Simulation summary

| formula | case | theory | remark | stable charge across the gap of amorphous InGa3Zn2O8 [e] |
|---|---|---|---|---|
| near-interfacial H_i defect in an a-HfO2/a-InGa3Zn2O8 stack | 3.4 Å into the amorphous HfO2 from interface 2, bonded to 1 O at charge +1, bonded to 2 Hf at charge -1 | HSE06 | one site in one model; shallow levels aren't counted | 1 |
| O vacancy with added H near the amorphous Al2O3/amorphous InGa3Zn2O8 interface | 0.4 Å into the amorphous Al2O3 from interface 2 | HSE06 | one site in one model; shallow levels aren't counted; the passivant doesn't stay bonded at the defect; includes a wider rearrangement of the stack | 3 |